Simulation summary

With r2SCAN+rVV10 shifted to the HSE06 gap, we obtain for NaClO₄·2H₂O (P1̄, No. 2) a refractive index at 589 nm (nearly perpendicular to the bc plane) of 1.49, a refractive index at 589 nm (at 46° from b) of 1.50 and a refractive index at 589 nm (at 20° from c) of 1.51.